HSE06 on r2SCAN geometries gives an H atom (neighbours Ga at 1.68 Å (which has 4 O), In at 2.00 Å (5 O); nearest O at 2.42 and 2.44 Å) at an O vacancy with one H 5.5 Å away (charge +1; as H on metal; the missing O was bonded to 1 In and 2 Ga; the metals nearest to the vacant site are Ga at 1.8 Å, Ga at 2.1 Å, In at 2.3 Å, Ga at 2.8 Å and Ga at 3.3 Å) in amorphous 2:3:1 indium-gallium-zinc oxide (remark: such values missed their lab check, which had only other elements; a learned potential made the glass) a quadrupole coupling C_Q of ²H of 0.053 MHz and a field-gradient asymmetry η of 0.66.